compound & symmetry & case & method & result \\
\hline
sodium sulfide & Fm$\bar{3}$m & (1 1 0) surface, slab thickness = 11.3 Å & LDA & mean distance to the nearest neighbour 2.719 Å; distance between the film's outermost nuclei 8.925 Å; shortest distance between two atoms 2.692 Å \\
FeLa$_2$O$_2$S$_2$ & C2/m & (0 1 0) surface, slab thickness = 3.9 Å & PBEsol & mean distance to the nearest neighbour 2.121 Å; distance between the film's outermost nuclei 2.280 Å; shortest distance between two atoms 1.902 Å \\
GaBiCS & R3m & 2D sheet, N = 3 layers & PBE+D3(BJ) & mean distance to the nearest neighbour 2.138 Å; height between the outermost atoms 20.04 Å; mean spacing of the layers 7.986 Å \\
TiMoN & I41md & (110) surface, 5.9 Å film & PBEsol & mean distance to the nearest neighbour 1.961 Å; distance between the film's outermost nuclei 4.473 Å; shortest distance between two atoms 1.861 Å \\
InGaN$_2$ & R$\bar{3}$m & (11$\bar{2}$0) surface, slab thickness = 6.3 Å & PBE & mean distance to the nearest neighbour 2.025 Å; distance between the film's outermost nuclei 5.148 Å; shortest distance between two atoms 1.932 Å \\
AlInCu$_2$O$_4$ & P$\bar{3}$m1 & (10$\bar{1}$0) surface, slab thickness = 10.6 Å & PBEsol & mean distance to the nearest neighbour 1.878 Å; distance between the film's outermost nuclei 10.43 Å; shortest distance between two atoms 1.824 Å \\
SiO2 & Pna21 & (010) surface, 17.8 Å film & PBE & mean distance to the nearest neighbour 1.610 Å; distance between the film's outermost nuclei 16.85 Å; shortest distance between two atoms 1.523 Å \\
Ti$_2$Hf & C2/m & (1 0 0) surface, slab thickness = 7.3 Å & PBEsol & mean distance to the nearest neighbour 2.783 Å; distance between the film's outermost nuclei 4.904 Å; shortest distance between two atoms 2.736 Å \\